Computed values

Crystal	Space group	Theory	B_0 [GPa]
Fe₃PdPt₂	Imma	r2SCAN	204
PdRh₂S₄	Fd3̄m	r2SCAN	127
Mn₂ZnN	C2/m	r2SCAN	102
CaMnCoGe₂	I4̄m2	r2SCAN	75
ZnInAlTe2Se2	P1	r2SCAN+rVV10	38
CaCu₃Ga₂	P6/mmm	r2SCAN	93
YCo₂Cu	R3m	r2SCAN	106
Ga₃Al₁₃	Amm2	r2SCAN	86
YIn2GaS6	C2/c	r2SCAN+rVV10	40
Cu₄ZnIn	F4̄3m	r2SCAN	126
epsilon-TiO	-	r2SCAN+U	191
SnP₂O₇	P1̄	r2SCAN	44